Calculated properties

EAM (force field) predicts that MoPt₁₂ (Im3̄, No. 204) has a bulk modulus K of 224 GPa.